Computed values

| Formula | System | Functional | ZPE correction to the activation barrier, relative to the adsorbed state [eV] | Zero-point energy correction to the transition-state energy relative to the separated reactants [eV] | Zero-point energy correction to the adsorption energy before reaction [eV] | Zero-point energy correction to the reaction energy from the separated reactants to the separated products [eV] |
|---|---|---|---|---|---|---|
| α-cristobalite SiO2(101) with 4.9 single Si-OH groups per nm² | reaction O-MoCl4* + H2O → O-MoCl3(OH)* + HCl (co-reactant's ligand exchange; following O-H* + MoCl5 → O-MoCl4* + HCl; the grafted Mo is bonded to one O of the surface), 1.63 nm² cell | r2SCAN+rVV10 | -0.13 | -0.01 | 0.13 | -0.04 |